Relaxed structures from a DFT study of Si in place of Hf at the 180° domain wall on (010) in polar orthorhombic (Pca21) Hf0.5Zr0.5O2

They can include metastable forms and reference structures, such as a clean host or a free molecule. Learned potentials proposed many of the starting structures, and made any amorphous part.

The defect with the wall at one place (Hf35O144SiZr36), relaxed in r2SCAN+rVV10:
216
Lattice="5.0963 5.1984 0 -5.0963 5.1984 0 -0.0008 0.0003 45.0841" pbc="T T T"
O -1.249 4.047 0.001
O 3.848 4.047 0
O -3.823 6.267 0.005
O 1.274 6.266 0.005
Hf 0.052 2.539 1.182
Zr -2.454 5.291 1.206
Zr 2.642 5.291 1.206
Hf 0.052 7.738 1.183
O -0.753 0.811 2.241
O 1.792 1.938 2.202
O -0.753 6.01 2.241
O 1.792 7.136 2.202
O -0.849 3.443 2.759
O -3.399 4.505 2.809
O 1.697 4.505 2.809
O -0.85 8.642 2.759
Zr -2.574 2.779 3.841
Zr 2.522 2.779 3.841
Hf -0.027 5.088 3.861
Hf -0.027 10.287 3.861
O -1.277 1.441 4.84
O -3.841 6.434 4.837
O 1.255 6.434 4.837
O -1.277 6.64 4.84
O 1.258 3.842 5.209
O -1.273 4.031 5.207
O 3.823 4.031 5.207
O 1.258 9.041 5.209
Hf -0.019 2.481 6.186
Zr -2.565 5.391 6.193
Zr 2.532 5.391 6.193
Hf -0.019 7.68 6.186
O -0.735 0.758 7.194
O 1.803 1.966 7.168
O -0.735 5.956 7.195
O 1.803 7.164 7.168
O -0.736 3.354 7.864
O -3.295 4.568 7.89
O 1.801 4.569 7.89
O -0.736 8.553 7.864
Zr -2.574 2.795 8.858
Zr 2.523 2.795 8.858
Hf -0.026 5.081 8.866
Hf -0.026 10.279 8.866
O -3.855 6.446 9.85
O 1.241 6.446 9.85
O -1.289 1.434 9.852
O -1.289 6.632 9.852
O 1.243 3.836 10.221
O -1.29 4.047 10.217
O 3.806 4.047 10.217
O 1.243 9.034 10.221
Hf -0.05 2.497 11.193
Zr -2.595 5.382 11.21
Zr 2.501 5.382 11.21
Hf -0.05 7.695 11.193
O 1.664 1.906 12.253
O -0.883 6.055 12.302
O 4.213 6.055 12.301
O 1.664 7.104 12.253
O -0.787 3.418 12.814
O -0.786 8.616 12.815
O -3.339 4.544 12.853
O 1.758 4.543 12.853
Zr -2.493 2.705 13.845
Zr 2.604 2.705 13.845
Hf 0.019 5.149 13.868
Hf 0.018 10.347 13.868
O -1.302 1.461 15.065
O 1.236 3.683 15.053
O -1.297 4.149 15.085
O 3.799 4.15 15.086
O -3.871 6.372 15.081
O 1.226 6.372 15.08
O -1.303 6.66 15.067
O 1.235 8.882 15.054
Hf -0.086 2.686 16.264
Zr -2.669 5.126 16.286
Zr 2.427 5.127 16.286
Hf -0.086 7.885 16.266
O -1.83 3.286 17.283
O 0.713 4.422 17.32
O -1.83 8.485 17.286
O 0.715 9.619 17.323
O 0.798 1.788 17.848
O 0.797 6.986 17.848
O -1.75 5.92 17.896
O 3.346 5.922 17.895
Hf -0.025 0.142 18.942
Hf -0.025 5.337 18.941
Zr -2.576 7.649 18.925
Zr 2.521 7.652 18.925
O 1.218 3.787 19.919
O -1.315 3.996 19.917
O 3.783 3.997 19.922
O 1.217 8.991 19.926
O -1.319 1.387 20.29
O -3.885 6.398 20.296
O 1.211 6.405 20.291
O -1.318 6.586 20.294
Hf -0.05 2.754 21.273
Zr -2.593 5.036 21.276
Zr 2.494 5.04 21.272
Hf -0.049 7.954 21.264
O -1.887 3.258 22.245
O 0.646 4.492 22.257
O -1.876 8.47 22.251
O 0.675 9.667 22.298
O 0.659 1.882 22.952
O -1.885 5.868 22.974
O 3.212 5.874 22.968
O 0.65 7.088 22.953
Hf -0.063 0.164 23.946
Zr -2.586 7.635 23.945
Zr 2.469 7.641 23.944
Hf -0.05 5.362 23.95
O 1.202 3.81 24.885
O -1.341 3.988 24.891
O 3.765 3.994 24.917
O 1.174 9.007 25.013
O -1.335 1.385 25.282
O -3.895 6.404 25.318
O 1.208 6.394 25.303
O -1.31 6.585 25.307
Hf -0.066 2.75 26.229
Zr -2.614 5.031 26.278
Zr 2.499 5.031 26.266
Hf -0.069 7.964 26.348
O -1.891 3.251 27.182
O -1.938 8.395 27.194
O 0.718 4.398 27.275
O 0.599 9.717 27.535
O 0.506 1.792 27.945
O -1.749 5.83 27.878
O 3.39 5.769 27.943
O 0.784 7.015 27.891
Si -0.167 0.288 28.783
Zr -2.646 7.486 28.838
Hf 0.029 5.32 28.919
Zr 2.595 7.598 28.899
O -0.936 9.366 29.767
O 1.391 3.679 29.892
O -1.177 3.979 29.857
O -3.926 6.037 29.952
O 1.507 8.719 30.089
O -1.188 1.379 30.171
O 1.288 6.252 30.246
O -1.321 6.609 30.218
Hf 0.04 2.737 31.222
Zr -2.573 4.985 31.192
Zr 2.703 5 31.159
Hf 0.061 7.898 31.191
O -1.746 8.458 32.125
O -1.685 3.261 32.218
O 0.831 4.417 32.215
O -4.308 4.396 32.26
O 0.89 1.765 32.757
O -1.72 5.84 32.873
O 3.389 5.865 32.858
O 0.804 7.033 32.87
Hf 0.076 5.308 33.846
Zr -2.455 7.59 33.835
Hf 0.076 0.122 33.88
Zr 2.61 7.602 33.867
O 1.332 3.756 34.826
O -1.203 3.949 34.844
O -1.202 9.14 34.812
O 1.332 8.971 34.853
O -1.206 1.346 35.226
O -3.767 6.386 35.204
O 1.327 6.365 35.23
O -1.208 6.545 35.23
Hf 0.066 2.731 36.184
Zr -2.482 5.005 36.194
Zr 2.611 4.993 36.189
Hf 0.064 7.916 36.187
O -1.768 3.235 37.172
O 0.772 4.448 37.193
O -4.335 4.453 37.191
O -1.768 8.428 37.164
O 0.76 1.849 37.867
O -1.781 5.83 37.9
O 3.311 5.83 37.892
O 0.753 7.051 37.874
Hf 0.045 0.123 38.865
Hf 0.047 5.32 38.869
Zr -2.503 7.607 38.86
Zr 2.593 7.607 38.86
O 3.868 3.957 39.849
O 1.303 3.771 39.853
O -1.227 3.957 39.852
O 1.304 8.97 39.852
O -1.229 1.368 40.222
O -3.793 6.359 40.219
O 1.303 6.358 40.221
O -1.229 6.566 40.224
Hf 0.056 2.712 41.192
Zr -2.494 5.022 41.211
Zr 2.603 5.021 41.211
Hf 0.056 7.911 41.192
O -1.66 3.303 42.257
O -4.209 4.35 42.306
O 0.888 4.349 42.307
O -1.659 8.501 42.256
O 0.778 1.786 42.814
O 0.777 6.985 42.815
O -1.768 5.866 42.855
O 3.329 5.866 42.854
Zr -2.623 7.71 43.843
Zr 2.473 7.71 43.844
Hf -0.031 0.061 43.869
Hf -0.032 5.26 43.869
O -1.259 1.535 45.052
O 1.278 3.754 45.063
O -1.259 6.734 45.052
O 1.278 8.953 45.063

The defect with the wall at one place (Hf35O144SiZr36), relaxed in r2SCAN+rVV10:
216
Lattice="5.0963 5.1984 0 -5.0963 5.1984 0 -0.0008 0.0003 45.0841" pbc="T T T"
O -1.263 1.53 0.006
O 1.276 3.752 0.018
O -1.251 4.039 0.041
O 3.845 4.04 0.042
O -3.829 6.261 0.043
O 1.267 6.261 0.042
O -1.263 6.729 0.005
O 1.276 8.95 0.016
Hf 0.059 2.529 1.219
Zr -2.449 5.29 1.24
Zr 2.646 5.29 1.241
Hf 0.059 7.727 1.218
O 1.809 1.938 2.241
O 1.809 7.137 2.238
O -0.739 0.799 2.281
O -0.735 5.995 2.276
O -0.81 3.433 2.808
O -0.812 8.63 2.807
O -3.362 4.501 2.853
O 1.735 4.503 2.856
Zr -2.535 2.771 3.878
Zr 2.56 2.771 3.881
Hf 0.009 5.086 3.9
Hf 0.011 10.281 3.898
O -1.23 1.434 4.885
O -3.797 6.425 4.877
O 1.302 6.431 4.875
O -1.231 6.635 4.875
O 1.306 3.843 5.253
O -1.224 4.018 5.25
O 3.872 4.024 5.253
O 1.307 9.037 5.25
Hf 0.041 2.472 6.224
Zr -2.507 5.384 6.233
Zr 2.587 5.395 6.227
Hf 0.039 7.67 6.227
O 1.89 1.971 7.189
O -0.648 5.931 7.21
O 1.879 7.169 7.208
O -0.673 0.755 7.253
O -0.644 3.333 7.918
O -3.211 4.555 7.939
O 1.889 4.571 7.938
O -0.661 8.55 7.91
Zr -2.48 2.777 8.915
Zr 2.586 2.807 8.89
Hf 0.057 5.076 8.902
Hf 0.046 10.259 8.914
O -3.771 6.465 9.821
O -1.195 6.631 9.825
O 1.329 6.45 9.869
O -1.192 1.402 9.972
O -3.767 3.861 10.261
O 1.318 3.867 10.28
O -1.198 4.024 10.251
O 3.89 4.01 10.297
Zr -2.467 5.436 11.136
Hf 0.058 7.687 11.242
Hf 0.079 2.462 11.281
Zr 2.591 5.361 11.265
O -3.097 7.232 12.103
O 1.931 7.171 12.131
O -0.642 5.982 12.172
O -0.426 0.675 12.38
O -0.75 3.315 12.885
O -3.184 4.628 12.879
O 1.799 4.587 12.933
O -0.448 8.703 13
Si -4.69 4.96 13.556
Zr -2.675 2.732 13.911
Zr 2.428 2.839 13.93
Hf -0.169 5.035 13.896
O 0.988 1.125 14.598
O -1.462 6.546 14.747
O 1.067 6.454 14.785
O 3.575 6.639 14.898
O 0.989 9.146 15.03
O 1.04 3.821 15.191
O -1.478 3.988 15.226
O 3.555 3.848 15.369
Hf -0.214 2.404 16.136
Zr -2.783 5.371 16.124
Zr 2.406 5.366 16.126
Hf -0.204 7.651 16.133
O 1.675 1.95 17.018
O -0.892 5.916 17.113
O 1.666 7.194 17.083
O 4.24 5.891 17.163
O -0.855 3.3 17.826
O -3.433 4.546 17.834
O 1.69 4.554 17.858
O -0.822 8.472 17.891
Zr 2.381 2.77 18.788
Hf -0.172 5.042 18.796
Hf 4.92 5.025 18.842
Zr 2.374 7.962 18.805
O 1.107 1.238 19.748
O 1.097 6.432 19.764
O -1.436 6.576 19.772
O 3.66 6.58 19.779
O 1.105 3.829 20.173
O -1.426 3.986 20.168
O 3.653 3.97 20.196
O 1.109 9.032 20.188
Hf -0.163 2.444 21.122
Zr -2.708 5.371 21.13
Zr 2.377 5.369 21.134
Hf -0.168 7.634 21.125
O 1.68 1.942 22.101
O -0.855 5.914 22.133
O 4.244 5.912 22.128
O 1.678 7.139 22.107
O -0.837 3.315 22.815
O -3.39 4.544 22.846
O 1.701 4.539 22.845
O -0.831 8.509 22.823
Zr -2.678 2.763 23.801
Zr 2.42 2.761 23.801
Hf -0.131 5.046 23.811
Hf -0.13 10.246 23.807
O 1.144 1.216 24.793
O 1.143 6.413 24.794
O -1.387 6.597 24.796
O 3.71 6.598 24.794
O 1.147 3.804 25.167
O -1.386 4.01 25.165
O 3.71 4.01 25.164
O 1.147 9.003 25.169
Hf -0.137 2.459 26.135
Hf -0.137 7.659 26.136
Zr -2.684 5.351 26.153
Zr 2.413 5.351 26.152
O 1.58 1.87 27.202
O 1.58 7.069 27.202
O -0.968 6.024 27.253
O 4.129 6.023 27.252
O -0.849 3.388 27.76
O -3.401 4.505 27.799
O 1.695 4.505 27.798
O -0.849 8.587 27.761
Zr -2.546 2.667 28.787
Zr 2.55 2.666 28.787
Hf -0.037 5.118 28.812
Hf -0.037 10.317 28.812
O -1.347 1.43 30.013
O 1.193 3.648 30
O -1.34 4.114 30.033
O 3.756 4.114 30.033
O -3.915 6.332 30.027
O 1.181 6.332 30.027
O -1.348 6.628 30.013
O 1.193 8.846 30
Hf -0.118 2.646 31.213
Zr -2.704 5.094 31.235
Zr 2.392 5.094 31.235
Hf -0.118 7.845 31.213
O -1.853 3.255 32.235
O -1.853 8.454 32.235
O 0.69 4.378 32.272
O 0.69 9.577 32.272
O 0.791 1.748 32.79
O -1.756 5.885 32.839
O 3.34 5.885 32.839
O 0.791 6.947 32.79
Hf -0.03 0.104 33.89
Hf -0.03 5.302 33.89
Zr -2.579 7.611 33.873
Zr 2.517 7.611 33.873
O 1.223 3.753 34.873
O -1.31 3.958 34.87
O 3.786 3.958 34.87
O 1.223 8.951 34.873
O -1.313 1.352 35.242
O -3.879 6.36 35.239
O 1.217 6.361 35.239
O -1.313 6.551 35.242
Hf -0.034 2.713 36.218
Zr -2.584 5.004 36.226
Zr 2.512 5.004 36.226
Hf -0.034 7.912 36.218
O -1.853 3.232 37.203
O 0.685 4.437 37.228
O -1.853 8.43 37.203
O 0.685 9.636 37.228
O 0.69 1.843 37.898
O -1.848 5.827 37.924
O 3.248 5.827 37.924
O 0.69 7.042 37.898
Hf -0.019 0.118 38.9
Hf -0.019 5.317 38.9
Zr -2.568 7.602 38.893
Zr 2.529 7.602 38.893
O 1.247 3.767 39.888
O -1.284 3.952 39.886
O 3.812 3.952 39.886
O 1.247 8.965 39.887
O -1.285 1.366 40.256
O -3.849 6.351 40.253
O 1.247 6.35 40.252
O -1.285 6.564 40.256
Hf 0.01 2.704 41.227
Zr -2.54 5.019 41.247
Zr 2.556 5.02 41.247
Hf 0.01 7.903 41.227
O -1.701 3.297 42.289
O -4.252 4.346 42.338
O 0.845 4.346 42.339
O -1.701 8.495 42.289
O 0.754 1.787 42.851
O -1.792 5.856 42.892
O 3.304 5.856 42.892
O 0.754 6.985 42.85
Hf -0.048 0.06 43.907
Hf -0.048 5.259 43.906
Zr -2.638 7.701 43.882
Zr 2.459 7.7 43.882

The defect with the wall at one place (Hf35O144SiZr36), relaxed in r2SCAN+rVV10:
216
Lattice="5.0963 5.1984 0 -5.0963 5.1984 0 -0.0008 0.0003 45.0841" pbc="T T T"
O -1.269 4.053 0.008
O 3.828 4.053 0.008
O -3.841 6.273 0.014
O 1.255 6.273 0.014
Hf 0.033 2.545 1.192
Zr -2.474 5.296 1.215
Zr 2.623 5.296 1.215
Hf 0.033 7.743 1.192
O -0.773 0.817 2.25
O 1.772 1.942 2.211
O -0.773 6.016 2.25
O 1.773 7.141 2.211
O -0.87 3.449 2.767
O -3.42 4.509 2.816
O 1.676 4.509 2.816
O -0.87 8.648 2.767
Zr -2.594 2.785 3.85
Zr 2.502 2.784 3.85
Hf -0.047 5.094 3.869
Hf -0.047 10.293 3.869
O -1.297 1.447 4.848
O -3.861 6.439 4.846
O 1.235 6.439 4.846
O -1.297 6.645 4.848
O 1.239 3.848 5.218
O -1.292 4.036 5.215
O 3.804 4.036 5.216
O 1.239 9.046 5.218
Hf -0.038 2.486 6.195
Zr -2.585 5.396 6.202
Zr 2.512 5.396 6.202
Hf -0.038 7.685 6.195
O 1.784 1.971 7.177
O -0.754 5.961 7.203
O 4.343 5.961 7.202
O 1.784 7.17 7.176
O -0.756 3.36 7.872
O -3.315 4.574 7.899
O 1.781 4.574 7.899
O -0.756 8.558 7.873
Zr -2.595 2.801 8.867
Zr 2.502 2.799 8.868
Hf -0.047 5.086 8.875
Hf -0.047 10.284 8.875
O 1.222 1.252 9.858
O -1.31 1.439 9.857
O 1.221 6.452 9.857
O -1.31 6.637 9.861
O 1.221 3.84 10.229
O -1.312 4.052 10.225
O 3.785 4.051 10.226
O 1.221 9.04 10.23
Hf -0.071 2.501 11.201
Zr -2.617 5.386 11.22
Zr 2.481 5.388 11.217
Hf -0.07 7.7 11.202
O 1.644 1.91 12.261
O -0.903 6.059 12.31
O 4.198 6.054 12.303
O 1.648 7.111 12.258
O -0.81 3.421 12.822
O -0.805 8.619 12.827
O -3.36 4.549 12.866
O 1.737 4.548 12.86
Zr -2.52 2.714 13.858
Zr 2.583 2.71 13.853
Hf -0.003 5.148 13.875
Hf -0.006 10.354 13.879
O -1.32 1.47 15.063
O 1.214 3.681 15.059
O -1.32 4.155 15.095
O 3.778 4.157 15.101
O -3.891 6.368 15.094
O 1.207 6.376 15.078
O -1.323 6.667 15.074
O 1.209 8.889 15.074
Hf -0.104 2.683 16.279
Zr -2.685 5.131 16.301
Zr 2.401 5.138 16.296
Hf -0.11 7.883 16.274
O -1.831 3.299 17.303
O 0.705 4.415 17.325
O -1.822 8.514 17.315
O 0.746 9.58 17.388
O 0.809 1.771 17.841
O 0.801 6.97 17.834
O -1.742 5.946 17.881
O 3.355 5.951 17.875
Hf -0.056 0.143 18.946
Hf -0.041 5.337 18.946
Zr -2.579 7.654 18.934
Zr 2.473 7.669 18.929
O 1.191 3.778 19.907
O -1.354 4.02 19.914
O 3.756 4.024 19.941
O 1.167 8.975 20.043
O -1.346 1.408 20.26
O -3.906 6.384 20.301
O 1.199 6.376 20.279
O -1.319 6.603 20.286
Hf -0.075 2.741 21.241
Zr -2.629 5.034 21.296
Zr 2.487 5.042 21.281
Hf -0.082 7.948 21.358
O -1.878 3.26 22.204
O -1.933 8.405 22.211
O 0.724 4.39 22.291
O 0.615 9.705 22.556
O 0.534 1.781 22.94
O -1.728 5.847 22.871
O 3.415 5.779 22.94
O 0.812 6.999 22.88
Si -0.154 0.279 23.789
Zr -2.644 7.492 23.846
Hf 0.03 5.318 23.926
Zr 2.597 7.599 23.911
O -0.935 9.37 24.775
O 1.391 3.678 24.904
O -1.178 3.984 24.868
O -3.925 6.035 24.958
O 1.507 8.718 25.101
O -1.19 1.384 25.184
O -1.321 6.611 25.225
O 1.288 6.252 25.251
Hf 0.038 2.74 26.235
Zr -2.574 4.987 26.203
Zr 2.704 5.003 26.17
Hf 0.06 7.899 26.203
O -1.747 8.46 27.134
O -1.686 3.265 27.23
O 0.83 4.421 27.225
O -4.311 4.401 27.268
O 0.891 1.768 27.768
O -1.718 5.845 27.882
O 3.389 5.868 27.869
O 0.806 7.036 27.88
Zr -2.453 7.593 28.846
Hf 0.077 0.125 28.892
Hf 0.078 5.312 28.857
Zr 2.611 7.604 28.879
O 1.333 3.76 29.834
O -1.202 9.141 29.82
O -1.202 3.95 29.852
O 1.333 8.975 29.861
O -1.205 1.346 30.238
O -3.765 6.392 30.215
O 1.328 6.371 30.241
O -1.207 6.545 30.241
Hf 0.066 2.736 31.194
Zr -2.483 5.006 31.203
Zr 2.611 4.993 31.198
Hf 0.064 7.921 31.197
O -1.781 3.231 32.172
O -4.349 4.465 32.19
O 0.758 4.46 32.193
O -1.781 8.423 32.164
O 0.755 1.859 32.883
O -1.785 5.827 32.916
O 3.307 5.827 32.909
O 0.749 7.06 32.89
Hf 0.054 0.133 33.878
Hf 0.056 5.331 33.881
Zr -2.493 7.603 33.872
Zr 2.603 7.603 33.872
O 1.314 3.789 34.837
O -1.218 3.944 34.836
O 1.314 8.989 34.836
O -1.219 9.142 34.833
O -1.22 1.345 35.244
O -3.784 6.39 35.242
O 1.312 6.389 35.245
O -1.22 6.543 35.246
Hf 0.049 2.734 36.193
Zr -2.499 5.006 36.201
Zr 2.598 5.005 36.201
Hf 0.05 7.933 36.193
O -1.793 3.233 37.172
O -4.352 4.459 37.197
O 0.745 4.458 37.198
O -1.792 8.432 37.171
O 0.73 1.861 37.884
O -1.808 5.833 37.91
O 3.288 5.833 37.91
O 0.729 7.06 37.884
Hf 0.027 0.13 38.876
Hf 0.027 5.329 38.876
Zr -2.523 7.613 38.87
Zr 2.573 7.613 38.87
O 1.285 3.78 39.86
O -1.246 3.962 39.858
O 3.85 3.962 39.857
O 1.285 8.978 39.86
O -1.248 1.373 40.233
O -3.812 6.367 40.23
O 1.284 6.366 40.23
O -1.248 6.571 40.233
Hf 0.037 2.72 41.2
Zr -2.512 5.027 41.219
Zr 2.584 5.027 41.219
Hf 0.037 7.918 41.2
O -1.682 3.307 42.262
O -4.232 4.359 42.313
O 0.864 4.359 42.313
O -1.682 8.506 42.263
O 0.756 1.796 42.825
O 0.756 6.994 42.825
O -1.79 5.871 42.865
O 3.306 5.871 42.865
Hf -0.051 0.069 43.878
Zr 2.455 2.517 43.853
Hf -0.051 5.267 43.878
Zr 2.455 7.716 43.853
O -1.277 1.541 45.061
O 1.258 3.76 45.071
O -1.277 6.739 45.061
O 1.258 8.959 45.071

The defect with the wall at one place (Hf35O144SiZr36), relaxed in r2SCAN+rVV10:
216
Lattice="5.0963 5.1984 0 -5.0963 5.1984 0 -0.0008 0.0003 45.0841" pbc="T T T"
O 1.245 3.759 -0.002
O -1.285 4.045 -0.002
O 3.812 4.045 -0.003
O -3.845 6.268 0.01
O 1.252 6.268 0.01
O 1.245 8.957 -0.002
Hf 0.036 2.527 1.199
Zr -2.484 5.282 1.22
Zr 2.612 5.282 1.22
Hf 0.036 7.726 1.199
O -0.768 0.784 2.248
O 1.772 1.914 2.214
O -0.768 5.982 2.248
O 1.772 7.112 2.214
O -0.87 3.419 2.77
O -3.416 4.475 2.817
O 1.68 4.475 2.817
O -0.87 8.617 2.77
Zr -2.586 2.75 3.859
Zr 2.51 2.75 3.859
Hf -0.042 5.06 3.871
Hf -0.042 10.258 3.871
O -1.285 1.407 4.846
O -3.847 6.4 4.841
O 1.249 6.4 4.841
O -1.285 6.605 4.846
O 1.248 3.812 5.219
O -1.282 3.992 5.217
O 3.814 3.992 5.217
O 1.248 9.011 5.219
Hf -0.02 2.438 6.195
Zr -2.568 5.355 6.204
Zr 2.528 5.355 6.204
Hf -0.02 7.636 6.195
O 1.818 1.933 7.164
O -0.716 5.901 7.189
O 4.38 5.901 7.189
O 1.818 7.132 7.163
O -0.727 3.303 7.876
O -3.283 4.526 7.903
O 1.813 4.527 7.903
O -0.727 8.501 7.876
Zr -2.574 2.751 8.872
Zr 2.522 2.751 8.872
Hf -0.028 5.024 8.877
Hf -0.028 10.222 8.876
O -1.286 1.364 9.829
O -3.85 6.408 9.827
O 1.247 6.408 9.826
O -1.287 6.562 9.828
O 1.245 3.808 10.237
O -1.286 3.961 10.236
O 3.81 3.962 10.236
O 1.245 9.007 10.237
Hf -0.023 2.415 11.188
Zr -2.572 5.343 11.199
Zr 2.523 5.344 11.198
Hf -0.024 7.614 11.188
O 1.821 1.917 12.158
O -0.712 5.882 12.181
O 4.379 5.885 12.187
O 1.82 7.116 12.159
O -0.713 3.281 12.878
O -3.267 4.512 12.904
O 1.828 4.513 12.901
O -0.712 8.478 12.877
Zr -2.558 2.73 13.867
Zr 2.534 2.73 13.868
Hf -0.017 5.007 13.869
Hf -0.017 10.207 13.872
O -3.843 6.382 14.83
O 1.259 6.382 14.833
O -1.276 6.546 14.834
O -1.272 1.357 14.85
O 1.252 3.778 15.219
O -1.272 3.958 15.233
O 3.821 3.962 15.228
O 1.256 8.973 15.224
Hf -0.02 2.423 16.201
Zr -2.574 5.316 16.199
Zr 2.518 5.321 16.202
Hf -0.018 7.604 16.188
O 1.764 1.852 17.183
O -0.801 5.915 17.24
O 1.749 7.045 17.226
O 4.281 5.94 17.272
O 1.789 4.448 17.845
O -0.72 8.487 17.83
O -0.72 3.279 17.875
O -3.291 4.419 17.861
Zr 2.584 2.682 18.85
Hf 0.061 10.235 18.822
Zr -2.5 2.672 18.89
Hf 0.046 5.072 18.86
O -3.767 6.298 19.822
O 1.318 6.307 19.939
O -1.233 6.663 20.005
O -1.266 1.463 20.149
O 1.278 3.688 20.148
O -1.277 4.139 20.114
O 3.829 4.13 20.063
O 1.289 8.871 20.234
Hf -0.075 2.657 21.308
Zr -2.677 5.224 21.301
Zr 2.529 5.181 21.319
Hf -0.089 7.766 21.315
O 1.391 1.63 22.261
O -1.581 8.71 22.331
O -1.519 3.555 22.484
O 1.334 6.771 22.508
O 1.079 4.183 22.552
O -1.25 6.21 22.561
O -4.205 4.312 22.714
O 3.978 6.098 22.841
Zr 2.463 2.523 23.708
Hf -0.037 5.233 23.822
Si 5.04 5.183 23.78
Zr 2.56 7.698 23.903
O -4.129 6.11 24.749
O 4.043 4.241 24.775
O 1.331 3.614 25.023
O -1.262 4.143 24.977
O 1.091 6.269 25.119
O -1.513 6.722 25.154
O 1.421 8.74 25.156
O -1.507 1.554 25.389
Zr -2.729 5.125 26.212
Zr 2.53 5.102 26.22
Hf -0.078 7.903 26.215
Hf -0.123 2.811 26.273
O 3.291 3.381 27.17
O 0.655 9.672 27.246
O -1.788 3.445 27.324
O 0.751 4.484 27.272
O 0.854 1.787 27.699
O -1.75 5.984 27.826
O 0.77 7.076 27.837
O 3.291 5.952 27.915
Zr -2.552 7.681 28.842
Hf -0.031 0.181 28.891
Hf -0.028 5.385 28.879
Zr 2.522 7.683 28.9
O 1.23 3.821 29.847
O 3.794 4.02 29.843
O -1.3 4.045 29.891
O 1.224 9.039 29.861
O 1.231 1.258 30.193
O 1.221 6.438 30.249
O -1.313 6.631 30.23
O -1.297 1.424 30.259
Hf -0.027 2.801 31.214
Zr -2.589 5.084 31.219
Zr 2.515 5.065 31.214
Hf -0.034 7.985 31.214
O -1.872 3.298 32.188
O -4.436 4.526 32.197
O 0.679 4.519 32.21
O -1.87 8.489 32.177
O 0.687 1.91 32.884
O -1.852 5.891 32.917
O 3.232 5.887 32.919
O 0.671 7.12 32.9
Hf -0.021 0.189 33.894
Hf -0.017 5.387 33.897
Zr -2.565 7.659 33.886
Zr 2.529 7.659 33.884
O 1.242 3.839 34.846
O -1.288 3.998 34.846
O 3.807 3.996 34.844
O 1.241 9.041 34.843
O -3.852 6.44 35.248
O -1.288 1.396 35.252
O 1.244 6.439 35.254
O -1.289 6.595 35.255
Hf -0.015 2.78 36.208
Zr -2.566 5.054 36.213
Zr 2.532 5.053 36.213
Hf -0.014 7.979 36.208
O -1.856 3.276 37.178
O -4.412 4.502 37.204
O 0.685 4.501 37.205
O -1.855 8.475 37.178
O 0.677 1.901 37.891
O -1.858 5.871 37.918
O 3.239 5.872 37.917
O 0.676 7.101 37.892
Hf -0.02 0.167 38.89
Hf -0.02 5.366 38.89
Zr -2.568 7.647 38.881
Zr 2.528 7.648 38.881
O 1.241 3.812 39.864
O -1.289 3.992 39.862
O 3.808 3.992 39.862
O 1.241 9.011 39.864
O -1.288 1.403 40.24
O -3.85 6.398 40.236
O 1.246 6.398 40.236
O -1.288 6.601 40.24
Hf 0.002 2.744 41.213
Zr -2.55 5.054 41.226
Zr 2.546 5.054 41.226
Hf 0.002 7.943 41.213
O -1.725 3.326 42.261
O -4.271 4.389 42.309
O 0.825 4.389 42.309
O -1.724 8.525 42.262
O 0.729 1.824 42.835
O 0.729 7.022 42.835
O -1.811 5.889 42.869
O 3.285 5.889 42.869
Hf -0.073 0.079 43.886
Zr 2.448 2.522 43.866
Hf -0.073 5.278 43.886
Zr 2.448 7.72 43.866
O -1.286 1.536 45.073
O -1.286 6.734 45.073
